Computed values

lithium magnesium germanate (Pmn21, no. 31), temp. 600 K | r²SCAN | phonon thermal conductivity 8.4 W/m-K | isotopically pure κ_ph 8.6 W/m-K | phonon thermal conductivity for a grain size of 100 nm 6.5 W/m-K | lattice component of thermal diffusivity 2.4 mm²/s | constant-volume heat capacity 3.50 MJ/(m³ K) | heat-capacity-weighted anharmonic linewidth (% of frequency) 2.4